* Ru2VSi (Fm-3m): a learned potential cost of the cheapest exchange of two atoms by a learned potential 0.65 eV, height of the lowest other order in a small cell by a learned potential 37 meV per atom